Simulation summary

Crystal & Symmetry & Case & Functional & Remark & Result \\
\hline
zinc-blende BAs & - & vanadium at the boron position, chemical potentials referenced to the elemental phases & rev-vdW-DF2 with HSE06 band edges & not checked against measurements & defect formation energy E^f for a mid-gap Fermi level 2.92 eV; energetically most favorable charge state, Fermi level halfway between VBM and CBM 0.00 e \\
amorphous indium zinc oxide with an atomic In:Zn ratio of 1:2 & - & O atom (bonded to 4 In; 3.38 Å from the defect) at interstitial H (charge -1; as a hydroxyl; nearest metals In at 2.4 Å, Zn at 2.5 Å, Zn at 2.5 Å, In at 2.6 Å and Zn at 3.4 Å) & r2SCAN & such values missed their lab check; a learned potential made the glass; it may ionize in a larger cell; metals trap two of the electrons, and in HSE06 such forms are almost never as stable as charge +1 & ¹⁷O C_Q 1.80 MHz; ηQ 0.46 \\
the gas-phase ligand exchange Ir(acac)(CO)2 + TiCl4 → IrCl(CO)2 + Ti(acac)Cl3 & - & acac: acetylacetonate & transition-state theory with Eckart tunneling on ωB97M-V//ωB97X-D3(BJ) & not checked against measurements & log10 of the bimolecular rate constant in cm³/(molecule·s) at 100 °C (high-pressure limit) -17.9; log10 of the bimolecular rate constant in cm³/(molecule·s) at 200 °C (high-pressure limit) -17.3; log10 of the bimolecular rate constant in cm³/(molecule·s) at 300 °C (high-pressure limit) -17.0; log10 of the bimolecular rate constant in cm³/(molecule·s) at 400 °C (high-pressure limit) -16.7 \\
α-cristobalite SiO2(101) with 4.9 single silanols per nm² & - & C atom (in C10H10O3Sc; bonded to H, 2 C and Sc; C-C 1.41 to 1.42 Å, C-Sc 2.45 Å; one of 5 alike) of the adsorbed product of the step O-Sc(C5H5)2* + O3 → O-Sc(C5H5)(C5H5O3)* (earlier: ScCp3 binds at O-H and loses Cp as CpH), coverage 0.61 per nm² & r2SCAN+rVV10 & the product may have lower forms & length of the C–H bond 1.08 angstrom; height h above the top non-H atom of the adsorbate-free slab 2.6 angstrom \\
GaAs & - & gallium-lithium pair (Ga(As)–Li(i)), charge -1, C3v symmetry, local vibrational mode: the highest of 3, mainly a stretch of Ga-Li & r2SCAN & - & KE(defect Li)/KE(mode) 0.85; squared amplitude of the normalized mass-weighted eigenvector on a Ga atom 2.43 Å from the defect Li 0.10; vibration angle of the defect's Li atom from a ⟨111⟩ direction 2 degrees \\
initially unpassivated ruthenium (0001) surface with iodine adsorbed to an areal density of 11.9 atoms/nm² & - & reaction HI(g) → I(surface) + 1/2 H2(g), lateral cell area of 0.76 nm² & r2SCAN+rVV10 & this method missed its lab check; a rebuilt layer, which a real surface needn't reach & mean differential reaction energy over the range from zero to this coverage -1.22 eV \\
OH⁻-induced Ge-H bond rupture in the GeH2(SiH3)-H cluster of SiGe, with N(CH3)4⁺, in water & - & 1 M pre-complexed etchant, +3 explicit H2O, associative route, alternative to the lowest route found & PBE0-D3(BJ)/SMD//B3LYP-D4 & this method missed its lab check; ωB97M-V's barriers for Ge and SiGe are far above those from measured etch rates & ΔG‡ at 25 °C (maximum rise in G from the reactants or any prior minimum) 113.9 kJ/mol \\
gaseous ZrCp(OH)3 & - & name: (cyclopentadienyl)trihydroxozirconium & binary-encounter-Bethe (BEB) theory on G0W0 levels//ωB97X-D3(BJ) & not checked against measurements & electron collisional ionisation rate coefficient in a Maxwellian plasma with kT_e = 2 eV 6.5e-16 m³/s; electron collisional ionisation rate coefficient in a Maxwellian plasma with kT_e = 3 eV 5e-15 m³/s; electron collisional ionisation rate coefficient in a Maxwellian plasma with kT_e = 5 eV 3.1e-14 m³/s; electron collisional ionisation rate coefficient in a Maxwellian plasma with kT_e = 10 eV 1.6e-13 m³/s \\
Rh & Fm-3m, No. 225 & substitutional Mn-Mn pair on Rh sites, AFM pair configuration, d = 2.71 Å vs 2.69 Å on the ideal lattice, 4 host neighbors in common, 108-site cell & RPBE on rescaled r2SCAN geometries & the same calculation in r2SCAN missed its lab check on indium's pairs in Cu and Ag & pair binding energy (positive when binding is favorable) -0.015 eV \\
bromellite (BeO) & - & vacancy-hydrogen pair (V(O)–H(i)), charge +1, atom: O with 4 Be at 1.58 to 1.68 Å, 2.7 Å from the defect & PBEsol ΔSCF on r2SCAN geometries & such values missed their lab check; the H fills the vacancy & ΔEB(O 1s) relative to the perfect crystal 0.78 eV \\
monoclinic ZrO2 & P2_1/c, No. 14 & tungsten at the zirconium position (W(Zr)), charge -1, spin 3/2, about C1 symmetry, nucleus: W with 6 O at 2.03 to 2.23 Å, part of the defect and with the most spin & HSE06 & transition-metal guests' couplings missed their lab check; much of the isotropic part may be the PAW potential's error; the PAW potential made test molecules' isotropic parts too large; the orbital term is left out, and may be large; the isotropic part lacks core polarization; in a test radical the isotropic part was over 25% off the all-electron value & ¹⁸³W hyperfine tensor principal value of smallest magnitude -162 MHz; principal ¹⁸³W hyperfine coupling constant (second largest in magnitude) -166 MHz; ¹⁸³W principal hyperfine coupling constant of largest magnitude -169 MHz \\
Cr adatom on a free-standing 1H-MoS2 monolayer with a single top-side S vacancy, biaxially stretched by 2% & - & - & RPBE on r2SCAN+rVV10 geometries & the same calculation in r2SCAN+rVV10 missed its lab check & Eb at the lowest-energy site, relative to the free atom (positive = bound) 2.45 eV; most favourable site energy, adatom on the perfect sheet taken as zero -1.60 eV \\
Al(CH3CH(CH2)CH3)(dmap) adsorbed on Al-terminated NiAl(100) & - & dmap: 1-dimethylamino-2-propoxide & rev-vdW-DF2 & - & C–O bond length in the adsorbate 1.44 angstrom; maximum C-N bond length within the adsorbate 1.50 angstrom \\
OH⁻ attack on a GeH2F-SiH3 cluster representing SiGe with Ge–Si bond rupture in aqueous medium & - & 3 additional explicit H₂O, etchant at 1 mol L⁻¹, associative reaction path & B3LYP-D4/C-PCM & this method missed its lab check; ωB97M-V's barriers for Ge and SiGe are far above those from measured etch rates & Gibbs free energy at 25 °C of the upper point relative to the lower point (points taken from the ωB97M-V barrier) 100.9 kJ/mol \\
reaction ZrCp2Cl2* + AlI3* → ZrCp2Cl* + AlClI3* on Al-terminated D023-ZrAl3(110) & - & - & rev-vdW-DF2 & this method puts whole depositions too far uphill & ΔE_rxn (species adsorbed separately) 0.58 eV \\
unmodified tungsten (110) & - & ordered monolayer of the carboxylic acid C12H24O2 (R-COOH → RCOO* + ½ H2, R = undecyl), 4.72 molecules per square nanometre, with 1 in the computational cell & rev-vdW-DF2 & not checked against measurements; a carboxylate has bent over, and binds through its carbon too & SAM formation energy per molecule vs the unfunctionalized surface and gas-phase precursor (negative if exothermic) -3.07 eV; area-normalised energy of reaction between the uncoated substrate and the vapour (negative when exothermic) -14.5 eV/nm² \\
Pt(111) (clean surface) & - & C atom (bonded to 2 H, C and S) of intact adsorbed EtSH, θ = 0.94 nm⁻² & r2SCAN+rVV10 & - & length of the C–H bond 1.09 angstrom; d_C-C 1.51 angstrom; length of the C–S bond 1.84 angstrom; height h above the top non-H atom of the adsorbate-free slab 3.2 angstrom \\
In4AsP3 & P-43m & interstitial Pt, an ordered alloy & HSE06 & a lower state may be missing; this method missed its lab check on levels & luminescence band width at room temperature for capture of an electron by the defect with charge +1 0.27 eV \\
reaction AlH3(N(CH3)3)* → AlH3* + N(CH3)3* on Al/Sc-terminated Al3Sc(111) precovered with 3.4 N(CH3)2 per nm² & - & simulation cell of 1.16 nm² in the surface plane & harmonic transition-state theory on rev-vdW-DF2 & this method missed its lab check on clean surfaces' barriers; the layer rearranges into a higher form than its reference, and a lower one may exist; an adsorbed state may be short-lived; only an estimate, as no saddle converged; may be too fast, as any rise to the separated fragments isn't counted & lg(k_fwd/s⁻¹) at 200 °C 9.2; lg(k_fwd/s⁻¹) at 300 °C 10.0; lg(k_fwd/s⁻¹) at 400 °C 10.5 \\
MoCl4/SiH4/H2 thermal ALD of Mo5Si3 (dosed in that order) on Si-terminated Mo5Si3(110) & - & doses: 10 Pa for 2 s then 100 Pa for 10 s then 100 Pa for 10 s, with 5 s purges & a mean-field microkinetic model on optB88-vdW//rev-vdW-DF2 (worse than guessing on published processes) & this model missed its lab check; some by-products' volatility is assumed; self-limited growth, off the film's composition & net Mo gain per ALD cycle at a substrate temperature of 300 °C 0.28 atoms/nm²; net Si gain per ALD cycle at a substrate temperature of 300 °C 0.55 atoms/nm² \\
amorphous HfO2 capacitor with W(110) electrodes and 6.2 excess O atoms per nm² & - & added Al atom (bonded to 1 O at 1.82 Å and 7 W at 2.65 to 3.05 Å; in the electrode's outer plane) at Al on W's site (in the electrode's outer plane) in a stack & r2SCAN ΔSCF & atoms' shifts narrowly missed their lab check; one small model of the interface; the stack has a lower, rebuilt form; the oxide's binding energies are probably too high & Al 2p CEBE (zero at EF, scale calibrated to one measured line) 72.83 eV \\
reaction AlH3(N(CH3)3)* → AlH2(N(CH3)3)* + H* on Al/Ir-terminated IrAl(110) precovered with 2.9 CH2CHCH2 per nm² & - & simulation cell of 1.02 nm² in the surface plane & RPBE//rev-vdW-DF2 & a bond is so stretched that an adsorbate may be little more than its pieces; only an estimate, as no saddle converged & activation energy (Ea) relative to the adsorbed reactant state 0.42 eV \\
amorphous In-Ga-Zn-O (In:Ga:Zn = 1:3:2) & - & O atom (bonded to 2 Ga and 1 Zn; 2.69 Å from the defect) at an O vacancy holding one H (charge +1; as H on metal; the missing O was bonded to 2 Ga and 2 Zn; nearest metals Zn at 1.7 Å, Ga at 1.9 Å, Ga at 2.3 Å, Zn at 2.4 Å and Ga at 3.4 Å) & r2SCAN & not checked against measurements; a learned potential made the glass; without the cell's charged background, about 0.2 eV higher per unit of positive charge; with the core hole its sign may differ & initial-state contribution to the O 1s binding energy shift from the average over O atoms in the defect-free film 0.08 eV; initial-state chemical shift of the O 1s XPS binding energy from the same atom's defect-free value -0.09 eV \\
crystalline InGaZnO4 (R3m) containing 4.9×10²⁰ cm⁻³ of substitutional F on 1% of the O positions & - & crystal with Ga and Zn in separate layers, periodic array of neutral dopants, site beside 1 Ga and 3 Zn, at the undoped r2SCAN lattice, site symmetry 3m & r2SCAN & not checked against measurements; another form is close in energy, and other methods may prefer it & c-axis lattice strain upon cell relaxation 0.204 %; relative change in lattice parameter perpendicular to c at zero stress 0.066 %; solute lattice expansion coefficient (linear strain per solute number density) 2.28 Å3; calculated lattice-strain contribution to the doping-induced band gap change -0.015 eV \\
loss of one H atom from adsorbed CH2CHCC to the Al/Ru-terminated RuAl(110) surface, leaving CHCHCC* and H* & - & - & harmonic transition-state theory on RPBE//rev-vdW-DF2 & - & lg(k_fwd/s⁻¹) at 200 °C 11.7; lg(k_fwd/s⁻¹) at 300 °C 12.0; lg(k_fwd/s⁻¹) at 400 °C 12.2; lg(k_rev/s⁻¹) at 300 °C, site-normalised, unit coverages 8.6 \\
O interstitial near the Al2O3–Si(001) interface & - & 0.6 Å into the Si from interface 2, the lower (001) face of Si against Al2O3, bonded to 2 Si at charge 0, bonded to 2 Al at charge -2, Fermi level at the VBM of Si, against O2 molecules & HISS & one site in one model; its depth differs with its charge; not checked against measurements & formation energy, charge state -1 -1.49 eV \\
interstitial hydrogen in amorphous indium tin zinc oxide (In:Sn:Zn = 1:1:1) & - & simulation cell of 150 atoms, sample ID 1 & HSE06 + transition-state theory with r2SCAN prefactors & a learned potential made the glass; the activation energy is too high, to judge by measurements on In-Ga-Zn oxides & activation energy Ea for diffusion of the defect with charge +1 between 100 and 400 °C 1.47 eV; log₁₀(D₀ / cm² s⁻¹) for charge state +1, 100–400 °C -1.7 \\
TiB2 & P6/mmm, No. 191 & lanthanum diffusing by the vacancy mechanism, Ti sublattice, paired with V_Ti, rich limits at the elemental references or the onset of spontaneous vacancy formation, other compounds not considered & PBEsol on r2SCAN geometries & the same calculation in r2SCAN missed its lab check; may not be converged with the cell's size; diffusion in real samples may be far faster & activation energy of diffusion with equilibrium vacancies, Ti-rich 11.19 eV; activation energy of diffusion with equilibrium vacancies, B-rich 7.80 eV \\
a-In2O3 & - & In atom (bonded to 6 O; to 5 O without the defect; 3.61 Å from the defect) at interstitial H (charge +1; as a hydroxyl; nearest metals In at 2.6 Å, In at 2.7 Å, In at 2.8 Å, In at 2.9 Å and In at 2.9 Å) & r2SCAN & not checked against measurements; a learned potential made the glass; without the cell's charged background, about 0.2 eV higher per unit of positive charge; with the core hole its sign may differ & initial-state contribution to the In 1s binding energy shift from the average over In atoms in the defect-free film -0.20 eV; initial-state chemical shift of the In 1s XPS binding energy from the same atom's defect-free value 0.04 eV \\
HfZrO4 & Pc & N on O's site next to N on O's site, polar orthorhombic phase, Hf and Zr in alternate (001) planes, charge +1, spin 1/2, on the O site with 1 Hf and 2 Zr at a mean 2.11 Å and the O site with 1 Hf and 2 Zr at a mean 2.11 Å, about C1 symmetry, nucleus: Zr with 5 O at 2.05 to 2.22 Å and 2 N at 2.06 to 2.20 Å, 2.06 Å from the atom with the most spin & HSE06 & the isotropic part is numerically unsure by about 3 MHz; the isotropic part lacks core polarization & isotropic hyperfine parameter a for zirconium-91 8.11 MHz \\
hydroxylated (001) surface of monoclinic HfO2 with 7.6 bridging OH groups per nm² & - & C atom (bonded to 3 H and C; 4.4 Å above the adsorbate-free surface's top heavy atom) of intact adsorbed acetylacetone (enol), θ = 0.95 nm⁻² & PBEsol ΔSCF on r2SCAN+rVV10 geometries & its lab check passed, but had no case like this; at best metastable, as a reacted form is lower & EB(C 1s) (adsorbate-free surface E_vac = 0, calibrated to one experimental line) 290.86 eV \\
amorphous In-Ga-Zn-O (In:Ga:Zn = 2:1:3) & - & O atom (bonded to 3 In and 1 Zn; 3.46 Å from the defect) at interstitial H (charge -1; as a hydroxyl; nearest metals Zn at 2.5 Å, Zn at 2.6 Å, In at 2.8 Å, Ga at 3.0 Å and In at 3.2 Å) & HSE06 on r2SCAN geometries & such values missed their lab check; a learned potential made the glass; it may ionize in a larger cell; metals trap two of the electrons, and in HSE06 such forms are almost never as stable as charge +1; includes a lasting rearrangement of the glass & ¹⁷O C_Q 2.61 MHz \\